Simulation summary

Task: estimate the DFT-r2SCAN result for Au3 Er1 Sb4 Sm2 (I-42d).
Answer: E$_f$ -1.0 eV per atom

Task: estimate the r²SCAN+rVV10 result for As2 Ga2 Se5 Sr6 (R-3m).
Answer: E$_f$ -1.8 eV per atom

Task: estimate the DFT-r2SCAN result for Na1 O3 W1 (P-1).
Answer: E$_f$ -2.3 eV per atom

Q: What does DFT-r2SCAN give for Al7 As14 Ga8 Ge2 Si1 (Fmm2)?
A: The E$_f$ is -0.4 eV per atom.

Task: estimate the r²SCANh result for C4 N8 O12 Se1 Te1 Y12 (P2/m).
Answer: E$_f$ -2.6 eV per atom

Task: estimate the DFT-r2SCAN result for BiMg2ScMo6O24 (Pc).
Answer: E$_f$ -2.2 eV per atom

Task: estimate the DFT-r2SCAN result for Ba11As4Se5 (C2).
Answer: E$_f$ -1.8 eV per atom

Q: What does DFT-r2SCAN give for Si6 Ta2 Ti1 (C222)?
A: The E$_f$ is -0.5 eV per atom.

Task: estimate the r²SCAN+U result for cryolite-type Na$_3$CuF$_6$.
Answer: E$_f$ -2.5 eV per atom

Q: What does DFT-r2SCAN give for C3 Nb2 W1 (P-62m)?
A: The E$_f$ is -0.2 eV per atom.

Task: estimate the r²SCAN+rVV10 result for As2 Cu1 Ga3 Te2 (P-4m2).
Answer: E$_f$ -0.4 eV per atom

Q: What does DFT-r2SCAN give for Au2 Ir1 Na3 Sn3 (P-62m)?
A: The E$_f$ is -0.4 eV per atom.

Q: What does DFT-r2SCAN give for Mo1 Te1 (P6$_3$/m) (NM calculation)?
A: The E$_f$ is -0.3 eV per atom.

Q: What does r²SCAN+rVV10 give for As4 K4 Pd1 Pt1 (C2/m)?
A: The E$_f$ is -0.6 eV per atom.

Task: estimate the DFT-HSE06 result for N2 Sr1 Zn2 (P6$_3$/mmc).
Answer: E$_f$ -0.3 eV per atom

Q: What does DFT-r2SCAN give for As3 Ti4 (I-43d)?
A: The E$_f$ is -1.0 eV per atom.

Q: What does DFT-PBEsol give for Ni2 Ta1 Te3 (P2$_1$/m)?
A: The E$_f$ is -0.4 eV per atom.

Task: estimate the r²SCAN+D4 result for Ga6 Te8 Th1 (P-3m1).
Answer: E$_f$ -0.6 eV per atom

Q: What does DFT-r2SCAN give for Ba1 Cu4 K1 Na1 O8 (Pmmn)?
A: The E$_f$ is -1.3 eV per atom.

Task: estimate the DFT-r2SCAN result for TaNb38O40 (P4).
Answer: E$_f$ -2.2 eV per atom

Task: estimate the r²SCANh result for YAlO3 (Pbcm).
Answer: E$_f$ -3.7 eV per atom
Experiment gives YAlO3 (perovskite, Pnma) a formation enthalpy of -3.7589 eV/atom (298 K).

Q: What does r²SCAN+rVV10 give for F1 S1 Y1 (P2$_1$3)?
A: The E$_f$ is -3.4 eV per atom.

Task: estimate the DFT-PBEsol result for Be16 Bi1 Cu14 Ni4 Tl1 (P4mm).
Answer: E$_f$ -0.2 eV per atom

Q: What does r²SCAN+U+rVV10 give for Cr3 Fe2 O12 (P-1)?
A: The E$_f$ is -1.6 eV per atom.

Q: What does r²SCAN+D4 give for P1 Ra2 (I-42d)?
A: The E$_f$ is -0.9 eV per atom.

Task: estimate the DFT-r2SCAN result for Ac1 Ga1 N2 Th1 (P2$_1$/m).
Answer: E$_f$ -1.2 eV per atom

Task: estimate the DFT-r2SCAN result for Al4 C11 Nb4 Si4 (P3m1).
Answer: E$_f$ -0.3 eV per atom

Task: estimate the DFT-HSE06 result for Lu2MgAl4HfO12 (Pm).
Answer: E$_f$ -3.3 eV per atom

Q: What does DFT-r2SCAN give for Ta3Co3GaSn2 (Imm2)?
A: The E$_f$ is -0.2 eV per atom.

Task: estimate the DFT-r2SCAN result for AgAu3Sc2In2O8 (C2/m).
Answer: E$_f$ -1.8 eV per atom

Task: estimate the DFT-r2SCAN result for Al1 Mn9 (P4/m).
Answer: E$_f$ 0.0 eV per atom

Task: estimate the r²SCAN+rVV10 result for Ga1 O12 Ti4 V1 (Pmma).
Answer: E$_f$ -3.0 eV per atom